Calculated properties

[DFT (PBEsol)] GaAl2P3 (space group C222), -3% biaxial strain in the (010) plane, other dimensions held: calculated E_g = 1.23 eV
[rev-vdW-DF2] Zr3SSe2Te3, sheet: avg. NN distance r_NN = 2.734 Å, geometric thickness (center to center of the outermost atoms) = 16.30 Å, a = 3.833 Å, mean distance between the zirconium site and the 6 closest atoms = 2.781 Å